Calculations on the reaction AsH3(g) → AsH2* + H* (dissociative adsorption) at the two atoms of one dimer (bare Si and bare Si) on clean Si(001)-2×1 (2.36 nm² cell) with transition-state theory on r²SCAN+rVV10 (remark: this method missed its lab check on barriers) yield a log10 of the rate of crossing the barrier in s⁻¹ (from the gas at 1 Torr, per free site, 800 °C) of 4.3, a log10 of the rate of crossing the barrier in s⁻¹ (from the gas at 1 Torr, per free site, 1000 °C) of 4.1, a log10 of the rate constant of crossing the barrier in s⁻¹ (from the adsorbed state, 400 °C) of 8.8, a log10 of the rate constant of crossing the barrier in s⁻¹ (from the adsorbed state, 600 °C) of 9.7, a log10 of the rate constant of crossing the barrier in s⁻¹ (from the adsorbed state, 800 °C) of 10.3 and a log10 of the rate constant of crossing the barrier in s⁻¹ (from the adsorbed state, 1000 °C) of 10.7.
Calculations on gaseous Cl2 (name: chlorine) with B2GP-PLYP-D3(BJ)//ωB97X-D3(BJ) (remark: not checked against measurements) yield a vertical electron affinity of 0.73 eV and an anion vertical detachment energy of 4.29 eV.
Calculations on the reaction [C2H5O]* + Ru(tmm)(CO)3 → [C2H5O]Ru(tmm)(CO)2* + CO (Ru(tmm)(CO)3 = tricarbonyl(trimethylenemethane)ruthenium) at a full inhibitor layer of ethanol (bound by EtOH → C2H5O* + ½ H2; 5.9 per nm²) on clean (110) facet of Mo (slab cell with a surface area of 1.54 nm²) with optB88-vdW//r²SCAN+rVV10 (remark: not checked against measurements; from a constrained structure, not a true saddle) yield a transition-state energy (relative to the separated reactants) of 3.01 eV and an activation barrier (from the adsorbed state) of 3.55 eV.
With GGA-PBEsol, we obtain for a 3-atom Ti cluster on bare TiC(100) (unreacted with the surface) (remark: the same calculation in r2SCAN+rVV10 missed its lab check) an energy of the heaped or upright form less the flat-lying form of 3.07 eV.
Calculations on the etch step (*O)2SiF(OH) + HF(g) → (*O)SiF2(OH) + *OH (HF breaking the Si-O back bond) on a-SiO2 surface, OH coverage 4.1 nm⁻² (Si site with initial d(Si–F) = 1.59 Å and d(Si–O) = 1.59, 1.61, 1.63 Å, 1.45 nm² supercell) with HSE06-D3(BJ)//r²SCAN+rVV10 (remark: not checked against measurements; one patch of a glass that a learned potential made; one site of one small amorphous model; the reference surface relaxed to a lower form; the surface is metastable, as it has a lower form) yield an adsorption energy before reaction (negative if bound) of -0.66 eV, a reaction energy (from the separated reactants to the product) of -0.28 eV and a reaction energy (from the separated reactants to the product, at the best site found) of -0.62 eV.
With PBEsol ΔSCF on r²SCAN+rVV10 geometries, we obtain for an O atom (bonded to C and Ti) of intact adsorbed Ti(OMe)4 on pristine NiAl(110) (coverage = 1.08/nm2) (remark: not checked against measurements) a core-level O 1s binding-energy shift (relative to O bonded to C and Ti in gaseous Ti(OMe)4, after adding the adsorbate-free surface's work function) of -0.80 eV.
Calculations on CH3CH2CH2(ads) → CH3CH2CH(ads) + H(ads) on C54-TiSi2(131) (Si/Ti termination, a < b < c) with r²SCAN+rVV10//rev-vdW-DF2 (remark: the same calculation in rev-vdW-DF2 missed its lab check) yield an activation barrier from the adsorbed reactant of 0.83 eV.
Calculations on an isolated pair of neutral O and Ga atoms (lowest electronic state found, classical scattering by the repulsive part of the potential, Ga striking O at rest, by laboratory energy) with scalar-relativistic r²SCAN (remark: not checked against measurements) yield a nuclear stopping cross section (at 536 eV) of 380 eV Å², a nuclear stopping cross section (at 1607 eV) of 651 eV Å², a nuclear stopping cross section (at 5358 eV) of 1030 eV Å² and a nuclear stopping cross section (at 16074 eV) of 1400 eV Å².
Calculations on the reaction Si-N + NH3 → Si-NH2 + H-N of one molecule with one Si-N bond in Hf2Si2O5N2 glass (at one 1.69 Å bond picked as typical, with the attacked Si bonded to 2 O and 2 N, and the leaving N to 3 Si at angles of 120° and 151° to the bond, before the molecule comes) with r²SCAN+rVV10 (remark: a learned potential made the glass) yield a Bader charge of the attacked Si of 3.16 e and a Bader charge of the leaving N of -2.32 e.
With HSE06 on r²SCAN geometries, we obtain for an O atom (bonded to 4 In; 3.82 Å from the defect) at an O vacancy holding one H (charge +1; as H on metal; the missing O was bonded to 3 In; nearest metals In at 1.9 Å, In at 2.2 Å, In at 2.8 Å, In at 3.3 Å and In at 3.6 Å) in a-InGaZnO (In:Ga:Zn = 10:1:1) (remark: such values missed their lab check; a learned potential made the glass) a quadrupole coupling C_Q of ¹⁷O of 5.10 MHz.
With r²SCAN-D4/SMD//B3LYP-D4, we obtain for rupture of the silicon–oxygen bond of the low-k organosilicate model compound Si(OSiH3)2(CH3)-OSiH3 by the OH⁻ anion in an aqueous medium (3 additional explicit water molecules, 1 M etchant, associative mechanism) (remark: this method missed its lab check) a Gibbs energy of the reactant complex relative to the separated reactants (25 °C) of 39.0 kJ/mol, a Gibbs energy of the first transition state relative to the separated reactants (Si-O forms, 25 °C) of 55.1 kJ/mol, a Gibbs energy of the intermediate relative to the separated reactants (adduct, 25 °C) of 26.0 kJ/mol, a Gibbs energy of the second transition state relative to the separated reactants (Si-O breaks, 25 °C) of 39.5 kJ/mol and a Gibbs energy of the product complex relative to the separated reactants (25 °C) of -7.8 kJ/mol.
With one-shot HSE06 on r²SCAN+rVV10 orbitals and geometries, we obtain for a polar o-phase (Pca21) ZrO2 (111) film with 8 layers of metal ions and vacuum on both sides (polar axis along c, 4 O per surface replaced by 2 F each, per 46 Å² cell) (remark: not checked against measurements) an energy of the crystal that it was cut from relative to the bulk monoclinic (P21/c) phase of 62.4 meV per cation and a change in ionisation energy from the bare film (from the bulk band edge, mean of both faces) of 1.39 eV.
With transition-state theory on rev-vdW-DF2//r²SCAN+rVV10, we obtain for (cyclopentadienyl)tris(dimethylamido)hafnium adsorbed on clean (0001) facet of Co (lateral cell area 0.84 nm², under 10 Pa of gas) (remark: this method missed its lab check on desorption; crowded by its periodic images) a log10 of the equilibrium fractional coverage by the intact molecule, ignoring reactions (250 °C) of -4.4.
Calculations on an O atom (bonded to 3 In; 2.63 Å from the defect) at interstitial H (charge -1; as H on metal; nearest metals Zn at 1.6 Å, In at 2.1 Å, In at 3.1 Å, In at 3.6 Å and Zn at 3.6 Å) in amorphous In-Zn oxide (In:Zn = 2:1) with HSE06 on r²SCAN geometries (remark: such values missed their lab check; a learned potential made the glass; usually not the lowest form at this charge) yield a quadrupole coupling C_Q of ¹⁷O of 4.39 MHz.
Calculations on ZrCl4 on hydroxylated bixbyite In2O3(111) with 3.4 bridging OH per nm² (adsorbed without dissociation, 0.56/nm²) with r²SCAN+rVV10 (remark: not checked against measurements; at best metastable, as a reacted form is lower in r2SCAN+rVV10; a bond of the surface opens) yield an adsorption energy (negative if bound) of -3.00 eV.
Calculations on F2 adsorbed on amorphous Si3N4 with 4.3 NH2 and 4.3 NH per nm² (coverage 0.86 per nm², reacted: split into 2 × F (on Si), 1 F-F bond opened) with r²SCAN+rVV10 (remark: one small patch, and a learned potential made the glass; the surface is metastable, as it has a lower form) yield a net Bader charge on the adsorbate's original atoms of -1.77 e and a vacuum level shift on adsorption of 0.44 eV.
Calculations on rock-salt AlN doped with 4.17 at.% Cr (cation basis) (relaxed lattice parameters and positions (zero stress), one Al46Cr2N48 SQS, no configurational averaging) with r²SCAN+rVV10 (remark: this method missed its lab check) yield an energy relative to the wurtzite phase of 218.9 meV per formula unit.
With RPBE on r²SCAN geometries, we obtain for the (111) superlattice intrinsic stacking fault in cubic Pt3Ti [#221] (displacement vector 1/3[-1-12]) (remark: the same calculation in r2SCAN missed its lab check) a fault energy of -49.9 mJ/m².
Calculations on the reaction Ir(MeCp)(chd)* + O* → Ir(cyclo[CH2CHCHCHCHCH])(MeCp)* + OH* on Ir(211) (chd: 1,3-cyclohexadiene) with harmonic transition-state theory on optB88-vdW//rev-vdW-DF2 (remark: the same calculation in rev-vdW-DF2 missed its lab check on barriers; a much lower path may exist) yield a log10 of the forward rate constant in s⁻¹ (200 °C, per site at unit coverages) of -7.0, a log10 of the forward rate constant in s⁻¹ (300 °C, per site at unit coverages) of -3.7 and a log10 of the forward rate constant in s⁻¹ (400 °C, per site at unit coverages) of -1.3.
With RPBE//rev-vdW-DF2, we obtain for the reaction CNH* → NH* + C* on Hf/N-terminated HfN(100) (remark: the program warned about an electronic state; the barrier may be too low, as DFT didn't follow the whole path) an activation barrier from the adsorbed reactant of 1.42 eV.
With r²SCAN, we obtain for the (110) antiphase boundary in cubic GaP [#216] (laterally shifted from the ideal geometry, n = 2×10²⁰ cm⁻³) an expansion normal to the fault of 0.02 Å.
With B3LYP-D4/C-PCM with no outer waters, we obtain for aqueous [RuO(HO2)(O2)(OH)(H2O)] (trigonal bipyramidal, triplet, ligand bound by 2 O, protonated at O; ligand, in any protonation state: peroxide) (remark: a ligand is largely a radical, so the oxidation state is only formal) a shortest bond length from Ru to the ligand's O of 1.866 Å, a longest bond length from Ru to the ligand's O of 2.016 Å, a bond length from Ru to oxo of 1.689 Å, a bond length from Ru to hydroxide of 1.866 Å and a bond length from Ru to water of 2.149 Å.
Calculations on the gas-phase dissociative electron attachment e⁻ + Hdmamp → (CH3)2NCH2C(CH3)2⁻ + OH (parent molecule: 1-dimethylamino-2-methyl-2-propanol) with PBE0-D3(BJ)//ωB97X-D3(BJ) (remark: not checked against measurements) yield a thermochemical threshold energy at 0 K of 3.82 eV.
With DD-r²SCAN, we obtain for an interstitial N atom in monoclinic HfO2 [#14] (net spin moment: 1 μB for charge +2, 0 μB for charge +1) (remark: the host also self-traps holes; such values missed their lab check) a vertical emission energy if radiative (hole capture at charge +1) of 0.58 eV and a vertical photoionization energy (hole release from charge +2) of 4.62 eV.
With r²SCAN-D4/SMD//B3LYP-D4 with no outer waters, we obtain for [Fe(H2O)6]^3+ + C3H4N2 <=> [Fe(C3H4N2)(H2O)5]^3+ + H2O (aqueous) (ligand, in any protonation state: imidazole) (remark: the same calculation in ωB97M-V/SMD missed its lab check; the method's mean absolute error on like measurements is 8.8 log units) a log10 of the binding constant at 25 °C of 5.9.
Calculations on an O atom (bonded to 2 In and 2 Zn at 1.95 to 2.51 Å) in amorphous In-Ga-Zn oxide (In:Ga:Zn = 2:1:2) (defect-free, quenched sample 3) with r²SCAN (remark: such values missed their lab check; a learned potential made the glass) yield a quadrupole coupling C_Q of ¹⁷O of -3.80 MHz and a field-gradient asymmetry η of 0.58.
Calculations on an O atom (neighbours Ga at 1.83 Å (which has 4 O), Ga at 1.85 Å (3 O), Zn at 2.04 Å (4 O); 2.93 Å from the defect) at an O vacancy (charge +1; the missing O was bonded to 1 In and 2 Ga; nearest metals Ga at 1.8 Å, Ga at 2.3 Å, In at 3.3 Å, In at 3.3 Å and Ga at 3.5 Å) in a-InGaZnO (In:Ga:Zn = 1:2:1) with r²SCAN (remark: a learned potential made the glass; this form is never the stable one in HSE06) yield a net s spin on the atom (in its PAW sphere) of 0.005 electrons and a net p spin on the atom (in its PAW sphere) of 0.048 electrons.
With ωB97M-V without VV10//ωB97X-D3(BJ), we obtain for gaseous Cu(allyl)2 (name: bis(allyl)copper) a dipole moment of 0.48 D.
Calculations on hexagonal Ba3Al5 [#194] (relaxed using the r2SCAN functional) with HSE06 + Boltzmann transport with a constant relaxation time (remark: the same calculation in r2SCAN missed its lab check on Hall coefficients for a constant mean free path; the mean Hall coefficient's sign depends on the scattering that is assumed) yield an ordinary weak-field Hall coefficient at 295 K (negative if electron-like) (field along a) of 2.06 ×10⁻¹⁰ m³/C, an ordinary weak-field Hall coefficient at 295 K (negative if electron-like) (field along c) of -11.3 ×10⁻¹⁰ m³/C and an ordinary weak-field Hall coefficient at 295 K (negative if electron-like) (averaged over directions) of -2.40 ×10⁻¹⁰ m³/C.
With ωB97M-V//ωB97X-D3(BJ), we obtain for the gas-phase dissociation SiMe3(tBu)⁺ → SiMe3 + tBu⁺ (remark: not checked against measurements) a dissociation energy at 0 K of 1.97 eV.
Calculations on surface-bound CH3C on the (0001) facet of ruthenium (lateral cell area: 1.02 nm²) with r²SCAN+rVV10//rev-vdW-DF2 (remark: a forced packing, past saturation) yield a mean formation energy per adsorbate (12.8 per nm², against CH4(g) and H2(g)) of 2.08 eV.
Calculations on the gas-phase reaction [LiBr]2 → 2 LiBr with ωB97M(2)//PBE0-D3(BJ) yield a dissociation enthalpy at 298 K of 199.0 kJ/mol.